* amorphous InGaZnO4, In atom (bonded to 6 O at 2.06 to 2.33 Å), defect-free, quenched sample 8: HSE06 on r2SCAN geometries (remark: such values missed their lab check, which had only other elements; a learned potential made the glass) ¹¹⁵In quadrupole coupling C_Q (eQV_zz/h) -255 MHz
* amorphous In2O3, In atom (bonded to 6 O at 2.13 to 2.29 Å), defect-free, quenched sample 2: LAK on r2SCAN geometries (remark: such values missed their lab check, which had only other elements; a learned potential made the glass) ¹¹⁵In quadrupole coupling C_Q (eQV_zz/h) -199 MHz
* a-In–Ga–Zn–O with cation ratio In:Ga:Zn = 4:2:3, In atom (bonded to 5 O at 2.04 to 2.31 Å), defect-free, quenched sample 4: HSE06 on r2SCAN geometries (remark: such values missed their lab check, which had only other elements; a learned potential made the glass) ¹¹⁵In quadrupole coupling C_Q (eQV_zz/h) -249 MHz